Simulation summary

crystal, space group, case, method, remark, result
"cubic SrTiO3:W (Pm-3m) with W_Ti on 3.7% of Ti sites, 6.2×10²⁰ cm⁻³", -, "periodic dopants in charge state q = 0, undoped lattice parameters from r2SCAN, w/o SOC", LAK on r²SCAN geometries, the same calculation in HSE06 missed its lab check, Fermi level above the valence band edge 2.707 eV
near-interface O vacancy in a-SiO2/β-Ga2O3(-201), -, "1.5 Å into the amorphous SiO2 from interface 1, total charge +1, reaction: among the atoms of Si-H-Si, a step that breaks Ga-O, O-Si and Si-H and forms Ga-O, Ga-O and O-H", HSE06 + transition-state theory with a kT/h prefactor, one path at one site in one model; a more direct path may be much lower; may include a change elsewhere in the stack; not checked against measurements, log10 of the zero-point-corrected forward rate per second (at 125 °C) -24.3; log10 of the zero-point-corrected forward rate per second (at 400 °C) -8.9; log10 of the zero-point-corrected reverse rate per second (at 125 °C) -5.6; log10 of the zero-point-corrected reverse rate per second (at 400 °C) 2.2
"Sc-W co-doped m-Hf0.5Zr0.5O2 (P21/c), 12.5 cat% Sc and 6.25 cat% W", -, "zero stress, one Hf13Zr13Sc4W2O64 special quasirandom structure (SQS)", HSE06 on r²SCAN+rVV10 geometries, not checked against measurements, highest filled level relative to the polar Pca21 phase's (aligned at the anions) 0.02 eV; lowest empty level relative to the polar Pca21 phase's (aligned at the anions) 0.07 eV
wurtzite AlN, "P6_3mc, No. 186", "aluminum-site yttrium complexed with a native nitrogen interstitial, charge +2, spin 1/2, about C1 symmetry, nucleus: Al with 4 N at 1.82 to 1.96 Å, 2.79 Å from the atom with the most spin", HSE06, the isotropic part lacks core polarization, isotropic ²⁷Al hyperfine coupling a 26.4 MHz; axial ²⁷Al hyperfine coupling b (A∥ = a + 2b) 7.52 MHz
SiF4 on bare C-type (bixbyite) In2O3(111), -, "molecular adsorbate, areal density 0.56 nm⁻²", rev-vdW-DF2//r²SCAN+rVV10, "not checked against measurements; at best metastable, as a reacted form is lower in r2SCAN+rVV10", adsorption energy (negative if bound) -1.04 eV
bilayer of BiTeCl (Cl-Bi-Te from the bottom) on BiTeCl (Te-Bi-Cl from the bottom) in AbC AbC stacking, -, "sites labeled bottom to top, uppercase for anions and lowercase for cations", optB86b-vdW, not checked against measurements; sensitive to the choice of valence shells, interlayer spacing between the facing atomic planes 2.688 Å
conversion of adsorbed N2H4 to adsorbed NH2NH plus adsorbed hydrogen on Ru(0001) covered beforehand by 2.9 TMM per nm², -, "1.02 nm² cell, tmm: trimethylenemethane", RPBE//rev-vdW-DF2, -, "reverse activation barrier from the separately adsorbed products 1.27 eV; energy of the transition state less that on the clean surface, both relative to the gas 1.44 eV"
amorphous gallium-zinc oxide (2:1 Ga:Zn), -, "Zn atom (bonded to 3 O and 1 H; to 3 O without the defect; 1.82 Å from the defect) at interstitial H (charge -1; as H on metal; nearest metals Ga at 1.6 Å, Zn at 1.8 Å, Zn at 3.0 Å, Ga at 3.4 Å and Ga at 3.4 Å)", r²SCAN, "not checked against measurements; a learned potential made the glass; usually not the lowest form at this charge; without the cell's charged background, about 0.2 eV higher per unit of positive charge; with the core hole its sign may differ", initial-state Zn 1s binding-energy shift (relative to its element's mean in the defect-free film) -0.38 eV; initial-state Zn 1s binding-energy shift (relative to the same atom without the defect) -0.23 eV
Co, Fm-3m, "C-O pair (interstitial C and interstitial O), 108-site supercell", PBEsol on rescaled r²SCAN geometries, not checked against measurements, "binding energy (of the most stable configuration found, positive if they attract) -0.047 eV"
zinc-blende CdS, "F-43m, No. 216", iron in an interstitial position, r²SCAN with HSE06 band edges, a lower state may be missing; less sure for a partly filled d or f shell, transition level above valence band (+2/+1) 1.49 eV; transition level below conduction band (+2/+1) 0.61 eV
gaseous MgCp(SiMe3), -, name: (cyclopentadienyl)(trimethylsilyl)magnesium, binary-encounter-Bethe (BEB) theory on Hartree-Fock orbitals with an ωB97M-V threshold, not checked against measurements, total electron-impact ionization cross section at 70 eV 26.1 Å²; total electron-impact ionization cross section at 100 eV 24.9 Å²; total electron-impact ionization cross section at 200 eV 19.1 Å²; total electron-impact ionization cross section at 500 eV 11.0 Å²; total electron-impact ionization cross section at 1000 eV 6.58 Å²
bond-breaking step that turns adsorbed RuF3 into adsorbed RuF2 plus fluorine adatom on Al/Ru-terminated RuAl(110), -, -, optB88-vdW//rev-vdW-DF2, the same calculation in rev-vdW-DF2 missed its lab check; further bonds break past the saddle, activation barrier from the adsorbed reactant 0.58 eV
1T-HfS2, -, hafnium-site platinum, HSE06, "spin-orbit coupling matters here, and is left out; less sure for a partly filled d or f shell; a charge may not be stable", transition level above valence band (0/-1) 1.75 eV; transition level below conduction band (0/-1) 0.11 eV
the aqueous oxidation of the Si-C bond of Si(OH)2F-CH2SiH3 (a cluster model of SiC or SiCO) by H2SO5, -, "3 further explicit waters, etchant at 1 mol/L, its parts already together, multistep oxidation", ωB97M-V/C-PCM//B3LYP-D4, "this method missed its lab check; the change with temperature is unreliable; probably too high, as this functional overestimates saddles with a long O-O bond", "log10 of the Eyring rate per bond in s⁻¹ (80 °C, 1 mol/L of preassociated etchant) -10.7; log10 of the Eyring rate per bond in s⁻¹ (130 °C, 1 mol/L of preassociated etchant) -9.2"
Zn2SiO4 (amorphous), -, "reaction Zn-O + H2 → Zn-H + H-O of one molecule with one Zn-O bond, one site picked for a low TS, d(Zn–O) = 3.36 Å, CN(attacked Zn) = 3 O, CN(leaving O) = 1 Si + 2 Zn, angles to the bond at O = 65°, 113°, 139°", PBE0-D3(BJ) on r²SCAN+rVV10 geometries, "barely checked against measurements; a learned potential made the glass; other bonds change too; probably about 0.2 eV too low, to judge by coupled cluster on molecules; the search is unsure in glasses with a metal; reducing the cations instead may be far more favourable; the attacked bond doesn't fully break; a higher saddle may lie on the way; counted from a lower form of the glass", transition-state energy (relative to the free gas and the empty glass) 0.01 eV
amorphous indium-gallium oxide (1:1 In:Ga), -, "O atom (bonded to 2 In and 1 Ga; 2.76 Å from the defect) at interstitial H (charge -1; as a hydroxyl; nearest metals Ga at 2.3 Å, Ga at 2.6 Å, In at 2.6 Å, Ga at 2.7 Å and In at 2.7 Å)", r²SCAN, "such values missed their lab check; a learned potential made the glass; metals trap two of the electrons, and in HSE06 such forms are almost never as stable as charge +1; includes a lasting rearrangement of the glass", quadrupole coupling C_Q of ¹⁷O 5.88 MHz; field-gradient asymmetry η 0.32
O vacancy with added 2 F near the interface of amorphous Al2O3 on SnO(001), -, "SnO side of interface 1, d = 2.7 Å", HSE06+D3(BJ), one site in one model; includes a wider rearrangement of the stack; a lower state of another sort isn't counted; its depth differs with its charge; not checked against measurements, binding energy (positive if bound) relative to 2 free F atoms (Fermi level at the VBM of SnO) 8.24 eV; binding energy (positive if bound) relative to 2 free F atoms (Fermi level at mid-gap of SnO) 8.49 eV; binding energy (positive if bound) relative to 2 free F atoms (Fermi level at the CBM of SnO) 8.73 eV
C diffusion along the Σ5 twist grain boundary on the (001) plane of fcc Cu, -, -, RPBE, the same calculation in r2SCAN missed its lab check, migration barrier of the interstitial C (along [310]) 0.60 eV
acid ionization [Sn(C2H4NO2)(OH)3(H2O)](aq) ⇌ H⁺(aq) + [Sn(C2H4NO2)(OH)4]⁻(aq), -, "ligand, in any protonation state: glycinate", LC-ωPBE-D3(BJ)/SMD//B3LYP-D4 with no outer waters and a literature proton hydration energy, the same calculation in ωB97M-V/SMD missed its lab check; the method's mean absolute error on like measurements is 4.1 log units, pKa at 25 °C 6.3
clean m-HfO2(-111), -, "C atom (bonded to 2 F and C, and to Hf of the surface) of intact adsorbed hexafluorobutadiene, adsorbate coverage of 0.76 per nm²", PBEsol ΔSCF on r²SCAN+rVV10 geometries, "its lab check passed, but had no case like this; at best metastable, as a reacted form is lower", "core-level C 1s binding energy (from the vacuum level of the adsorbate-free surface, calibrated to one measured line) 293.19 eV"
LiRh3, "Imm2, No. 44", "J ⟂ [11-1] within the (101) surface plane, single crystal, Fuchs-Sondheimer-type diffuse surfaces with p = 0", r²SCAN + a Boltzmann size-effect model, not checked against measurements; its bulk resistivity comes from a calculation that missed its lab check, thin-film resistivity at 295 K (5 nm thick) 20.3 μΩ cm; thin-film resistivity at 295 K (10 nm thick) 16.9 μΩ cm; thin-film resistivity at 295 K (20 nm thick) 14.9 μΩ cm
parallel bilayer of H-WTe2 on HfS2 sliding from AbC AbA to AbC BcB stacking, -, "stacking notation starts at the bottom, capitals mark anions, common in-plane lattice imposed on the layers", r²SCAN+rVV10, not checked against measurements, lattice constant 3.582 Å; biaxial strain of the HfS2 layer -1.23 %; biaxial strain of the H-WTe2 layer 1.18 %
amorphous gallium-zinc oxide (5:1 Ga:Zn), -, "O atom (bonded to 2 Ga and 1 Zn at 1.84 to 2.03 Å), sample 8, generated by quenching, no defect introduced", LAK on r²SCAN geometries, such values missed their lab check; a learned potential made the glass, quadrupole coupling C_Q of ¹⁷O 4.80 MHz
transition state of the gas-phase abstraction Ir(EtCp)(CO)2 + OH → Ir(cyclo[C(CHCH3)CHCHCHCH])(CO)2 + H2O, -, doublet pathway, ωB97X-D3(BJ), -, C-H distance (breaking bond) 1.18 Å; C-H Mayer bond order (breaking bond) 0.73; O-H distance (forming bond) 1.39 Å; O-H Mayer bond order (forming bond) 0.30
the aqueous cleavage of the Si-O bond of SiF3-OAl(OH)3⁻ (a cluster model of a silicate of Al) by OH⁻, -, "3 further explicit waters, etchant at 1 mol/L, associative path", ωB97M-V/SMD//B3LYP-D4, "this method missed its lab check; continuum solvation is poor at so high a charge; includes the metal's uptake of water; the metal may hold too few waters; forms with a further bridge, which can be much lower, were left out", electronic energy of the product complex relative to the separated reactants -124.9 kJ/mol
Mo, "Im-3m, No. 229", "(100) cleavage through a layer of substitutional Se on Mo sites, 2.52 Se atoms/nm² (1 per 4 primitive surface cells), charge-neutral supercell, cleaved between atomic layers 1.58 Å apart", r²SCAN, not checked against measurements; r2SCAN probably overstates the clean faces' magnetism, relaxed work of separation (both faces together) 5.50 J/m²
wet-etch step in which aqueous F⁻ breaks the Ge-O bond of the SiGe cluster model Ge(SiH3)3-OH, -, "extra explicit waters: 3, etchant: 1 M, mechanism: associative, path: alternative to the lowest found", ωB97M-V/C-PCM//B3LYP-D4, "this method missed its lab check; rough, as a constrained structure stands in for a saddle", Gibbs energy barrier at 25 °C (largest rise from the reactants or any minimum reached first) 78.6 kJ/mol
m-ZrO2, -, "oxygen-site chlorine complexed with zirconium-site niobium, charge -1, spin 1/2, on the O site with 3 Zr at a mean 2.09 Å, about C1 symmetry, nucleus: Cl with 1 Nb at 2.39 Å, 2 Zr at 2.45 to 2.61 Å and 3 O at 2.64 to 2.72 Å, part of the defect, 2.39 Å from the atom with the most spin", HSE06, the isotropic part lacks core polarization; in a test radical the isotropic part was over 25% off the all-electron value, isotropic ³⁵Cl hyperfine coupling a -0.85 MHz; axial ³⁵Cl hyperfine coupling b (A∥ = a + 2b) -1.05 MHz
"initially clean amorphous InGaZnO4 in which O is replaced by 2 F, 7.7 per square nanometre", -, "recoil ejection of In from the surface, kick along the outward normal to the In atom, which has 2 In-O and 4 In-F bonds to the surface and lies 1.78 Å below the highest atom, 1.16 nm² cell at 0 K, one trajectory after a recoil of 8.822 eV, the departing fragment being the kicked atoms with any ligands that hung on them, less any that have broken away", r²SCAN molecular dynamics, "may be off, as the trajectory didn't conserve energy well; a learned potential made the glass", kinetic energy of the departing fragment along the normal (at 14.87 fs) 7.41 eV; kinetic energy of the departing fragment along the normal (at 31.3 fs) 5.18 eV; kinetic energy of the departing fragment along the normal (at 49.3 fs) 3.41 eV; kinetic energy of the departing fragment along the normal (at 70.3 fs) 2.00 eV; kinetic energy of the departing fragment along the normal (at 106.3 fs) 0.73 eV; kinetic energy of the departing fragment along the normal (at 166.31 fs) 0.23 eV
Si2N2O, "Cmc2_1, No. 36", "silicon-site aluminum complexed with silicon-site aluminum, charge 0, spin 1, about C1 symmetry, nucleus: O with 2 Si at 1.61 to 1.64 Å, 4.54 Å from the atom with the most spin", r²SCAN on HSE06 geometries, -, quadrupole coupling eQVzz/h of ¹⁷O -4.80 MHz; net spin on the atom (in its Voronoi cell) 0.025 electrons
amorphous indium-zinc oxide (2:1 In:Zn), -, "H atom (neighbours In at 1.81 Å (which has 4 O), In at 2.02 Å (3 O); nearest O at 2.45 and 2.69 Å) at an O vacancy with one H 2.7 Å away (charge 0; as H on metal; the missing O was bonded to 3 In; the metals nearest to the vacant site are In at 1.7 Å, Zn at 2.4 Å, In at 2.5 Å, Zn at 2.5 Å and Zn at 3.2 Å)", LAK on r²SCAN geometries, not checked against measurements; a learned potential made the glass; the structure isn't a minimum in HSE06; it may ionize in a larger cell; this form is never the stable one in HSE06, isotropic ¹H hyperfine coupling 174 MHz; principal ¹H hyperfine value (smallest in size) 173 MHz; principal ¹H hyperfine value (middle in size) 174 MHz; principal ¹H hyperfine value (largest in size) 177 MHz
Ni(iPr-amd)2 adsorbed on Al/Ni-terminated NiAl(110) precovered with 8.5 H per nm², -, "1.64 nm² cell, iPr-amd: N,N'-diisopropylacetamidinate", RPBE//rev-vdW-DF2, the same calculation in rev-vdW-DF2 missed its lab check on clean surfaces, adsorption energy (negative if bound) 1.74 eV; change in adsorption energy from the clean surface (positive if weaker) 0.75 eV